[transition-state theory with Eckart tunneling on r²SCAN-D4//ωB97X-D3(BJ)] gas-phase conversion of GeCl4 to GeCl3OCHO via protonolysis by HCOOH with release of HCl (remark: the same calculation in ωB97M-V missed its lab check on rates): log10 of the rate constant in cm³ molecule⁻¹ s⁻¹ (100 °C, high-pressure limit) = -22.7, log10 of the rate constant in cm³ molecule⁻¹ s⁻¹ (200 °C, high-pressure limit) = -21.0, log10 of the rate constant in cm³ molecule⁻¹ s⁻¹ (300 °C, high-pressure limit) = -19.8, log10 of the rate constant in cm³ molecule⁻¹ s⁻¹ (400 °C, high-pressure limit) = -18.9
[optB88-vdW//rev-vdW-DF2] SiH3SiHSiH3(a) → SiH3SiH(a) + SiH3(a) at the Si-terminated TaSi2(10-12) surface (remark: not checked against measurements; an adsorbate has partly split): reaction energy (each species adsorbed separately) = -0.58 eV
[r²SCAN+rVV10//rev-vdW-DF2] dissociation of adsorbed SiClF3 into SiF3* and Cl* on Si-terminated NbSi2(10-12) (remark: not checked against measurements): reaction energy (each species adsorbed separately) = -0.93 eV
[r²SCAN on r²SCAN+rVV10 geometries] freestanding (001)-oriented monoclinic HfO2 (P21/c) thin film with a thickness of 6 cation layers, 2×1 cell, bare, doped with 2 Y for Hf and 1 O vacancy per 53 Å² cell, dopants in the outermost cation layer (remark: not checked against measurements): solution energy (taking up bixbyite Y2O3 and giving off monoclinic HfO2) = -0.192 eV per Y, change on doping in the vacuum-level step (face near the dopants minus far face) = -0.71 eV
[PBEsol ΔSCF on r²SCAN+rVV10 geometries] bare θ-TaN(0001), ending in Ta, surface Ta atom (bonded to 6 N; 2.9 Å below the surface's top heavy atom; one of 12 alike) (remark: its lab check passed, but had no case like this; its calibration, in a metal, may not carry over): core-level Ta 4f7/2 binding energy (from the Fermi level, calibrated to one measured line) = 23.17 eV
[ωB97M-V//ωB97X-D3(BJ)] gas-phase fragmentation of the rearranged As(O)H⁺ cation to AsO⁺ and atomic hydrogen (remark: not checked against measurements): dissociation energy at 0 K = 2.77 eV
[ωB97M-V//r²SCAN+rVV10] ZnF2 (110), reaction Zn* + 2 F* + HCl(g) → Zn vacancy + ZnFCl(g) + HF(g) at a top Zn atom (originally bonded to 5 F), A = 1.65 nm² per surface cell (remark: r2SCAN+rVV10 missed its lab check on which materials etch): overall reaction energy per atom removed = 3.17 eV
[transition-state theory on rev-vdW-DF2//r²SCAN+rVV10] Si(111) surface covered with adsorbed chlorine, reaction GeH4(g) + Cl* → H* + GeH3Cl(g) (exchange with a surface group; the two bonds swap partners) at a surface Si atom, lateral cell area of 1.15 nm² (remark: not checked against measurements): log10 of the rate of crossing the barrier in s⁻¹ (from the gas at 1 Torr, per free site, 400 °C) = -12.3, log10 of the rate of crossing the barrier in s⁻¹ (from the gas at 1 Torr, per free site, 600 °C) = -8.9, log10 of the rate of crossing the barrier in s⁻¹ (from the gas at 1 Torr, per free site, 800 °C) = -6.7, log10 of the rate of crossing the barrier in s⁻¹ (from the gas at 1 Torr, per free site, 1000 °C) = -5.2
[r2SCAN] amorphous In-Ga-Zn-O (In:Ga:Zn = 1:3:6), Zn atom (bonded to 4 O; 3.34 Å from the defect) at interstitial H (charge +1; as a hydroxyl; nearest metals Zn at 2.4 Å, Zn at 2.5 Å, Zn at 2.6 Å, Zn at 2.8 Å and Zn at 2.9 Å) (remark: not checked against measurements; a learned potential made the glass; includes a lasting rearrangement of the glass; without the cell's charged background, about 0.2 eV higher per unit of positive charge; with the core hole its sign may differ): initial-state Zn 1s binding-energy shift (relative to its element's mean in the defect-free film) = -0.48 eV, initial-state Zn 1s binding-energy shift (relative to the same atom without the defect) = -0.03 eV
[a mean-field microkinetic model on RPBE//rev-vdW-DF2 (worse than guessing on published processes)] thermal NiSi ALD with the precursor [Ni(tmeda)Cl2] pulsed before the co-reactant SiH4 on the mixed Ni–Si termination of NiSi(111), doses: 10 Pa for 2 s then 100 Pa for 10 s, with 5 s purges, tmeda: tetramethylethylenediamine (remark: this model missed its lab check; growth from the precursor alone may be false; the model has no sink for the precursor's carbon, so any that stays limits growth; some by-products' volatility is assumed; the precursor may be bound too weakly, as this method favours another spin; a dose's limit may be the assumed depth at some temperatures): lowest temperature of the ALD window (scanned from 50 to 400 °C) = 400 °C
[r2SCAN] TaP in I41md, no. 109, unsupported (112) film with a thickness of 0.65 nm, made, 6 atomic planes, top and bottom surfaces differ, upper one terminated by Ta (remark: not checked against measurements; magnetic here, unlike the bulk, perhaps spuriously): excess energy over the bulk crystal (0 K) = 0.707 eV/atom, excess energy per nominal surface area (0 K) = 2.35 J/m²
[HSE06] ordered Hf0.5Zr0.5O2 in Pc, no. 7, Ge_{Hf}, polar orthorhombic phase, Hf and Zr in alternate (001) planes, charge -1, spin 1/2, about C1 symmetry, nucleus: O with 1 Ge at 1.85 Å and 2 Zr at 2.06 to 2.21 Å, 1.85 Å from the atom with the most spin (remark: this charge is never the stable one): net p spin on the atom (in its PAW sphere) = 0.035 electrons
[ωB97M(2)//PBE0-D3(BJ)] the gas-phase reaction SnH3Et → SnH2 + C2H6 (remark: not checked against measurements): activation enthalpy at 298 K (one step) = 230.2 kJ/mol
[r²SCAN+rVV10//rev-vdW-DF2] reaction Ti(NH3)CpCl2* → Ti(HCl)(NH2)CpCl* on N/Ti-terminated TiN(100) (remark: the same calculation in rev-vdW-DF2 missed its lab check; only an estimate, as no saddle converged): activation barrier from the adsorbed reactant = 2.79 eV
[r²SCAN+rVV10] monoclinic P21/c Hf0.5Zr0.5O2 with 6.25% cation-site Y doping and 1.56% of O sites vacant for charge compensation, in-plane cell vectors of the polar phase's (111) plane scaled by +3% biaxial strain, own orientation of lowest energy, one special quasi-random Hf15Zr15Y2O63 cell: effective coordination number of Y = 6.8, mean bond length of Y = 2.269 Å, effective coordination number of Hf = 6.6, mean bond length of Hf = 2.124 Å, effective coordination number of Zr = 6.6, mean bond length of Zr = 2.139 Å
[CCSD(T)//ωB97X-D3(BJ)] electron-impact dissociative attachment of CH2FCF2 gas forming CH2FCF and F⁻, parent molecule: 1,1,2-trifluoroethyl radical (remark: not checked against measurements): thermochemical threshold energy at 0 K = 1.19 eV
[r²SCAN+rVV10] amorphous Al2O3 surface bearing 7.2 OH groups per nm², pentanenitrile adsorbed, slab cell with a surface area of 1.11 nm² (remark: one patch of a glass that a learned potential made; the slab has a lower form): change in the cell's dipole moment on adsorption (positive if its positive end points outward) = 0.68 e Å, zero-point correction to the adsorption energy = 0.04 eV, harmonic entropy of adsorption (250 °C, 1 bar) = -183 J/(mol K)
[r2SCAN] Heusler Ni2HfAl (remark: not checked against measurements): share of the Fermi surface area (open sheets) = 72 %, share of the Fermi surface area (closed electron pockets) = 13 %, share of the Fermi surface area (closed hole pockets) = 15 %
[r2SCAN] amorphous InGaZnO4 quenched at 3 K/ps, O atom (bonded to 3 Ga at 1.86 to 2.05 Å), defect-free, melt-quenched sample 5 (remark: such values missed their lab check; a learned potential made the glass): quadrupole coupling C_Q of ¹⁷O = 3.41 MHz, field-gradient asymmetry η = 0.62
[r²SCAN + Kubo-Greenwood on PBEsol geometries] Al3Ti in I4/mmm, no. 139, randomly distributed Al_Ti substitutional defects, D0₂₂-type, defect concentration 48% on the titanium sublattice, 12.0 per 100 sites overall, no phonons, direction-averaged (remark: not checked against measurements; a cell changed shape, which a film might not allow): residual resistivity = 80.1 μΩ cm, residual resistivity per defect concentration = 6.7 μΩ cm per % of sites
[HISS] vacant O site near the boundary between non-crystalline Al2O3 and non-crystalline InGa3Zn2O8, 1.7 Å into the amorphous InGa3Zn2O8 from interface 2, total charge 0, reaction: the O vacancy + H2 → 2 H on its cations (remark: one path at one site in one model; an end point may not be fully relaxed; not checked against measurements): energy of the initial state relative to the neutral site alone and H2 in the gas = 0.52 eV, energy of the transition state relative to the neutral site alone and H2 in the gas = 1.75 eV, energy of the final state relative to the neutral site alone and H2 in the gas = 0.29 eV
[r²SCAN + T-matrix and Boltzmann transport] cubic diamond (C), Br_{C}, +1 charge state, 1 × 10²⁰ defects per cm³, excluding phonon scattering by free carriers (remark: this method missed its lab check on dopants that give free carriers): lattice thermal conductivity at 300 K (with only the defect's mass change) = 585 W/(m K), lattice thermal conductivity at 300 K (with only the defect's force-constant change) = 546 W/(m K)
[ωB97M-V//PBE0-D3(BJ)] gas-phase reaction [InH3]2 → 2 InH3 (remark: not checked against measurements): dissociation enthalpy at 298 K = 91.5 kJ/mol, Gibbs energy of reaction at 298 K and 1 bar = 51 kJ/mol, Gibbs energy of reaction at 500 K and 1 bar = 23 kJ/mol, Gibbs energy of reaction at 700 K and 1 bar = -4 kJ/mol
[rev-vdW-DF2] c-[C(CH2)CHCHCHCH]* + O* → c-[C(CH)CHCHCHCH]* + OH* on Rh(211) (remark: this method missed its lab check): activation barrier from the separately adsorbed reactants = 1.22 eV